We ran PBEsol on Hf in hcp Ru at the symmetric tilt grain boundary with boundary plane (11-22) and rotation axis [1-100] (solute concentration at the boundary of 1 atom/0.95 nm²) (remark: the same calculation in r2SCAN missed its lab check) and found that its ΔE_seg for the most stable segregation site, bulk Ru substitutional reference (negative = attractive) is -0.57 eV.